Simulation summary

DFT-r2SCAN run on Ni2Al3 in P-3m1, V_Al–H complex, the lowest of the inequivalent Al sites (remark: not checked against measurements; includes the vacancy's move to another kind of site) finished: log10 of the vacancies per host atom needed to trap half of the H (100 °C) = -12.4, log10 of the vacancies per host atom needed to trap half of the H (400 °C) = -7.5, log10 of the vacancies per host atom needed to trap half of the H (800 °C) = -5.2
r²SCAN+rVV10 on rescaled r²SCAN geometries run on rhenium in P6_3/mmc, vacancy-trapped hydrogen (remark: not checked against measurements) finished: log10 of the vacancies per host atom needed to trap half of the H (100 °C) = -5.5, log10 of the vacancies per host atom needed to trap half of the H (400 °C) = -3.1, log10 of the vacancies per host atom needed to trap half of the H (800 °C) = -2.0
PBEsol on rescaled r²SCAN geometries run on zirconium carbide in Fm-3m, V_C–H complex (remark: not checked against measurements) finished: log10 of the vacancies per host atom needed to trap half of the H (100 °C) = -23.8, log10 of the vacancies per host atom needed to trap half of the H (400 °C) = -13.1, log10 of the vacancies per host atom needed to trap half of the H (800 °C) = -8.3
RPBE on rescaled r²SCAN geometries run on zirconium diboride in P6/mmm, V_Zr–H complex (remark: not checked against measurements) finished: log10 of the vacancies per host atom needed to trap half of the H (100 °C) = -17.3, log10 of the vacancies per host atom needed to trap half of the H (400 °C) = -10.0, log10 of the vacancies per host atom needed to trap half of the H (800 °C) = -6.7
r²SCAN+rVV10 on rescaled r²SCAN geometries run on TaN in P-62m, H trapped at a vacancy of N (remark: not checked against measurements) finished: log10 of the vacancies per host atom needed to trap half of the H (100 °C) = -11.3, log10 of the vacancies per host atom needed to trap half of the H (400 °C) = -6.7, log10 of the vacancies per host atom needed to trap half of the H (800 °C) = -4.5
r²SCAN+rVV10 on rescaled r²SCAN geometries run on ditantalum nitride in P-31m, V_N–H complex, the lowest of the inequivalent N sites (remark: not checked against measurements) finished: log10 of the vacancies per host atom needed to trap half of the H (100 °C) = -9.8, log10 of the vacancies per host atom needed to trap half of the H (400 °C) = -5.6, log10 of the vacancies per host atom needed to trap half of the H (800 °C) = -3.7
DFT-r2SCAN run on titanium nitride in Fm-3m, V_Ti–H complex (remark: not checked against measurements) finished: log10 of the vacancies per host atom needed to trap half of the H (100 °C) = -25.1, log10 of the vacancies per host atom needed to trap half of the H (400 °C) = -14.3, log10 of the vacancies per host atom needed to trap half of the H (800 °C) = -9.3
RPBE on rescaled r²SCAN geometries run on molybdenum phosphide in P-6m2, V_P–H complex (remark: not checked against measurements) finished: log10 of the vacancies per host atom needed to trap half of the H (100 °C) = -12.2, log10 of the vacancies per host atom needed to trap half of the H (400 °C) = -7.2, log10 of the vacancies per host atom needed to trap half of the H (800 °C) = -4.9
PBEsol on rescaled r²SCAN geometries run on TiC in Fm-3m, H trapped at a vacancy of C (remark: not checked against measurements) finished: log10 of the vacancies per host atom needed to trap half of the H (100 °C) = -27.0, log10 of the vacancies per host atom needed to trap half of the H (400 °C) = -14.9, log10 of the vacancies per host atom needed to trap half of the H (800 °C) = -9.3
RPBE on rescaled r²SCAN geometries run on Ni3Si in Pm-3m, H trapped at a vacancy of Si (remark: not checked against measurements) finished: log10 of the vacancies per host atom needed to trap half of the H (100 °C) = -5.3, log10 of the vacancies per host atom needed to trap half of the H (400 °C) = -3.6, log10 of the vacancies per host atom needed to trap half of the H (800 °C) = -2.8
r²SCAN+rVV10 on rescaled r²SCAN geometries run on Ti in P63/mmc, H trapped at a vacancy (remark: not checked against measurements) finished: log10 of the vacancies per host atom needed to trap half of the H (100 °C) = -4.4, log10 of the vacancies per host atom needed to trap half of the H (400 °C) = -2.7, log10 of the vacancies per host atom needed to trap half of the H (800 °C) = -1.9
RPBE on rescaled r²SCAN geometries run on iridium monosilicide in Pnma, V_Si–H complex (remark: not checked against measurements) finished: log10 of the vacancies per host atom needed to trap half of the H (100 °C) = -13.6, log10 of the vacancies per host atom needed to trap half of the H (400 °C) = -7.4, log10 of the vacancies per host atom needed to trap half of the H (800 °C) = -4.5
r²SCAN+rVV10 on rescaled r²SCAN geometries run on purple plague in Fm-3m, V_Al–H complex (remark: not checked against measurements) finished: log10 of the vacancies per host atom needed to trap half of the H (100 °C) = -10.2, log10 of the vacancies per host atom needed to trap half of the H (400 °C) = -5.6, log10 of the vacancies per host atom needed to trap half of the H (800 °C) = -3.6
PBEsol on rescaled r²SCAN geometries run on rhodium silicide in Pnma, V_Rh–H complex (remark: not checked against measurements) finished: log10 of the vacancies per host atom needed to trap half of the H (100 °C) = -4.9, log10 of the vacancies per host atom needed to trap half of the H (400 °C) = -2.8, log10 of the vacancies per host atom needed to trap half of the H (800 °C) = -1.7
PBEsol on rescaled r²SCAN geometries run on ruthenium in P6_3/mmc, vacancy-trapped hydrogen (remark: not checked against measurements) finished: log10 of the vacancies per host atom needed to trap half of the H (100 °C) = -7.2, log10 of the vacancies per host atom needed to trap half of the H (400 °C) = -4.1, log10 of the vacancies per host atom needed to trap half of the H (800 °C) = -2.7
r²SCAN+rVV10 on rescaled r²SCAN geometries run on Rh in Fm-3m, H trapped at a vacancy (remark: not checked against measurements) finished: log10 of the vacancies per host atom needed to trap half of the H (100 °C) = -7.1, log10 of the vacancies per host atom needed to trap half of the H (400 °C) = -4.2, log10 of the vacancies per host atom needed to trap half of the H (800 °C) = -2.9